At the HSE06 on r2SCAN geometries level, an O atom (bonded to 1 In, 1 Ga and 1 Zn; 2.77 Å from the defect) at interstitial H (charge -1; as H on metal; nearest metals In at 1.7 Å, Ga at 2.8 Å, Ga at 3.5 Å and Zn at 3.7 Å) in a-InGaZnO4 at a low density of 4.75 g/cm³ (remark: such values missed their lab check; a learned potential made the glass; usually not the lowest form at this charge; the sign means little, as η is near 1) shows a ¹⁷O quadrupole coupling constant (C_Q) of 5.19 MHz.